First-principles data

formula; case; functional; remark; log10 of the equilibrium fractional coverage by the intact molecule, ignoring reactions (250 °C)
amorphous SiO2 surface with an OH density of 4.1 nm⁻²; "bis(ethylcyclopentadienyl)ruthenium adsorbed on a full inhibitor layer of trimethoxy(propyl)silane (bound by Si(nPr)(OMe)3 + H* → SiC5H13O2* + CH4O; 2.8 per nm²), 1.45 nm² periodic slab, gas held at 10 Pa"; transition-state theory on r2SCAN+rVV10; "not checked against measurements; one patch of a glass that a learned potential made; the slab has a lower form; with estimated vibrations"; -8.8
bare W(110); "tetrakis(dimethylamido)hafnium adsorbed on a full inhibitor layer of aniline (bound by aniline → C6H6N* + ½ H2; 2.0 per nm²), 1.48 nm² cell, gas at 10 Pa"; transition-state theory on rev-vdW-DF2//r2SCAN+rVV10; "not checked against measurements; its electronic state is in doubt; with estimated vibrations"; -8.0
amorphous Si3N4 with 4.3 NH2 and 4.3 NH per nm²; "bis(ethylbenzene)molybdenum adsorbed on a full inhibitor layer of acetylacetone (enol) (bound by Hacac + NH2* → C5H7O2* + NH3; 3.4 per nm²), less one molecule per cell,, 1.16 nm² cell, gas at 10 Pa"; transition-state theory on rev-vdW-DF2//r2SCAN+rVV10; "not checked against measurements; crowded by its periodic images; one patch of a glass that a learned potential made; the slab has a lower form; with estimated vibrations"; -7.1
clean Ru(0001) surface; "tetrakis(dimethylamido)hafnium adsorbed on a full inhibitor layer of aniline (bound by aniline → C6H6N* + ½ H2; 1.9 per nm²), less one molecule per cell,, 1.57 nm² periodic slab, gas held at 10 Pa"; transition-state theory on optB88-vdW//r2SCAN+rVV10; "not checked against measurements; with estimated vibrations"; 0.0